Compound	Case	Functional	Result
the transition state of the gas-phase protolysis PtF6 + CH3CH2OH → Pt(CH3CH2O)F5 + HF	triplet path, step 1 of 2	ωB97X-D3(BJ)	r(H–F) for the bond made in the reaction 0.95 Å; Mayer bond order for the hydrogen–fluorine bond established in the course of the reaction 0.89
transition state for the gas-phase protolysis reaction NbF3I2 + HI → NbF2I3 + HF	singlet path	ωB97X-D3(BJ)	bond-forming H···F distance 1.28 Å; H–F Mayer bond order (forming bond) 0.29
transition state for the gas-phase protolysis reaction MoF5 + N2H4 → Mo(NH2NH)F4 + HF	doublet path	ωB97X-D3(BJ)	bond-forming H···F distance 1.13 Å; H–F Mayer bond order (forming bond) 0.54
the reactant complex of the gas-phase protolysis NbH3F2 + H2 → NbH4F + HF	singlet	ωB97X-D3(BJ)	r(H–F) for the bond made in the reaction 2.70 Å; Mayer bond order for the hydrogen–fluorine bond established in the course of the reaction 0.00